First-principles data

clean (0001) surface of ruthenium, reaction CoCp2 → C10H9Co* + H* (by C-H scission; CoCp2 = bis(cyclopentadienyl)cobalt) at a full inhibitor layer of (dimethylamino)trimethylsilane (bound by SiMe3(NMe2) → SiC5H14N* + ½ H2; 1.9 per nm²), less one molecule per cell,, A = 1.57 nm² per cell
functional: r2SCAN+rVV10
remark: an unconfirmed saddle
reacting C···H separation at the transition state: 1.50 Å
reacting H···Ru separation at the transition state: 1.67 Å
reacting C···Ru separation at the transition state: 2.06 Å

clean (110) surface of tungsten, reaction Mo(PhEt)2 → C16H19Mo* + H* (by C-H scission; Mo(PhEt)2 = bis(ethylbenzene)molybdenum) at a full inhibitor layer of butanethiol (bound by BuSH → C4H9S* + ½ H2; 6.1 per nm²), less one molecule per cell,, A = 1.48 nm² per cell
functional: r2SCAN+rVV10
remark: an unconfirmed saddle; the reference layer relaxed to a lower form
reacting C···H separation at the transition state: 1.61 Å
reacting H···W separation at the transition state: 1.83 Å
reacting C···W separation at the transition state: 2.57 Å